DFT results

Within PBEsol, SrCoAsO6 (space group P312) (remark: without LO-TO splitting) is found to have a highest Γ-point phonon frequency of 696 cm⁻¹.
Within WC, a RhPt₂Zn(100) slab (space group I4/mmm, #139) (film 3.8 angstroms in thickness) is found to have an E_vac − E_F of 5.19 eV.
An ultrathin sheet of Mg₂Ga₂S₂Se₃ was studied in HSE06, where its ionization potential (IP) equals 5.39 eV.
Within r2SCAN, Al13Ge2P10Sb5 (space group C2) (far pair) is found to have a unit-cell edge length a of 12.71 Å, a b-axis lattice constant of 16.93 Å, a cell length c of 9.013 Å and a shortest Ge–Ge distance of 5.018 Å.
KBaMo6Te6 (space group P-6) was studied in r2SCAN, where its heat of formation equals -0.67 eV atom⁻¹.
A neutral Ru vacancy (site 2 of 2) in BiRu2AlO6 (space group R3) (40-atom cell) was studied in PBEsol, where its N(E) within ~0.4 eV of E_F equals 0.500 states/eV per atom, its spin polarization near the Fermi level equals -29.40 %, its net spin magnetic moment per cell equals 9.679 μB and its largest local magnetic moment (spin contribution) equals 0.876 μB.
a NaRaIrH₆(110) slab (space group F4̄3m, #216) (film 5.6 angstroms in thickness) was studied in r2SCAN, where its E_vac − E_CBM equals 0.88 eV.
Within TASK, a Hf₃Rh₂PdGaAl₂(010) slab (space group Amm2, #38) (film 12.4 angstroms in thickness) is found to have a N(E) within ~0.2 eV of E_F of 0.523 states/eV per atom.
Within r2SCAN, Te substituting for I in AgHgSI (space group P212121) (1 in 8) is found to have a unit-cell edge length a of 7.184 Å, a b-axis lattice constant of 7.639 Å, a cell length c of 8.649 Å, an average distance from the impurity site to the 2 nearest atoms of 2.727 Å and a relative change in volume per atom of -1.302 %.
A sheet of BiSb2Te4 (space group R-3m) (2 layers) was studied in BEEF-vdW (remark: doubtful: differences from other cells or methods may come from unequal k-meshes, smearings or other settings), where its energy of cleavage equals 0.22 J/m2.
The (010) surface of IrIn3 (space group Pnma) (12.5 Å film) was studied in PBEsol, where its specific surface energy equals 1.03 J/m2.
A F_N center in Ca₄Pd₂N (space group I4/mmm, #139) (substituted fraction x = 1/5) was studied in PBEsol, where its substitutional energy equals -4.12 eV.
Within PBEsol, a Bi_Te center (site 3 of 7) in ordered Hg₀.₁₂₅Zn₀.₈₇₅Se₀.₁₂₅Te₀.₈₇₅ (space group Pm, #6) (substituted fraction x = 1/14) (remark: doubtful) is found to have a net spin magnetic moment per cell of 0.333 μB and a largest local magnetic moment (spin contribution) of 0.058 μB.
Within r2SCAN, the (11-20) surface of MgScPd4Sn2 (space group R-3m) (4.6 Å film) is found to have a theoretical bandgap of 0.00 eV.
Within PBEsol, UCu2P2 (space group P-3m1) (remark: doubtful) is found to have a net magnetization of 0.40 Bohr magnetons per atom.
Within r²SCAN-L, an Au_Ir center in IrGe₄ (space group P3₁21, #152) (substituted fraction x = 1/6) (remark: doubtful: it includes the strain energy of another functional's geometry) is found to have a substitutional energy of 1.82 eV.
a Sc₂PtPd(110) slab (space group Fm3̄m, #225) (film 9.2 angstroms in thickness) was studied in MS-PBEl (remark: doubtful: it includes the strain energy of another functional's geometry), where its specific surface energy equals 1.26 J/m2.
Within r²SCAN+rVV10, the (11-20) surface of HfAuIn (space group P-6m2) (9.3 Å film) is found to have a specific surface energy of 1.52 J/m2.
Within SOGGA11, W₂S₃ (space group P2₁/m, #11) is found to have a theoretical bandgap of 0.00 eV.
Nb substituting for Ti (next to 4 Al and 8 Ti) in Ti5Zn2Al (space group I4/mmm) (1 in 20) was studied in r2SCAN, where its unit-cell edge length a equals 4.006 Å, its cell length c equals 15.87 Å, its average distance from the impurity site to the 12 nearest atoms equals 2.855 Å and its relative change in volume per atom equals 0.185 %.
Within r2SCAN, a Pb_Al center (site 3 of 3) in RuAl₆ (space group Cmcm, #63) (substituted fraction x = 1/24) is found to have a unit-cell edge length a of 7.508 Å, a b-axis lattice constant of 6.620 Å, a cell length c of 8.982 Å, an average distance from the impurity site to the 11 nearest atoms of 2.974 Å and a relative change in volume per atom of 2.727 %.
Within r2SCAN, La₆Rh₂CoAu (space group R3, #146) is found to have a N(E) within ~0.4 eV of E_F of 0.820 states/eV per atom.
Within PET-MAD-S 1.6 (machine-learned potential), an Au_Ru center in LaRu₂Ga₂ (space group I4/mmm, #139) (substituted fraction x = 1/10) is found to have a substitutional energy of -0.85 eV.
Within PBEsol, a Vac_V⁰ center (next to 4 Al and 10 V) in V₃Al (space group Cmmm, #65) (Al-rich limit, 36-atom supercell) is found to have a formation energy E_f of 2.26 eV.
A Ti_Bi center (site 2 of 3) in Bi₃InSe₆ (space group Cm, #8) (substituted fraction x = 1/9) was studied in r²SCAN+D3(BJ), where its substitutional energy equals -1.79 eV.
AgGaP2S6 (space group C2) was studied in r2SCAN, where its directionally averaged hole effective mass (harmonic mean) equals 0.894 m₀.
Within HSE06, an ordered Hf₀.₂₅Zr₀.₅Ti₀.₂₅N(010) slab (space group C2/m, #12) (film 6.3 angstroms in thickness) is found to have an E_vac − E_F of 3.01 eV.
Within r2SCAN, BaZn₃P₃ (space group Pm3̄n, #223) is found to have a unit-cell edge length a of 6.693 Å.
Within HSE06, the (010) surface of SrZnO2 (space group Pnma) (8.3 Å film) is found to have an average nearest-neighbor distance of 2.024 Å, a film thickness t from the outermost nuclear positions of 6.576 Å and a shortest interatomic distance d_min of 1.826 Å.
Within HISS, a Zr_Y center in YCu₂O₄ (space group I4₁/a, #88) (substituted fraction x = 1/4) is found to have a net spin magnetic moment per cell of 5 μB and a largest local magnetic moment (spin contribution) of 0.718 μB.
A (110)-oriented slab of ScAuZnAl (thickness ≈ 9 Å, Cd substituted for the outermost Zn) was studied in WC, where its E_vac − E_F equals 3.92 eV.
Zr₆IrTe₂ (space group P31m, #157) was studied in HSE06, where its N(E) within ~0.4 eV of E_F equals 0.489 states/eV per atom.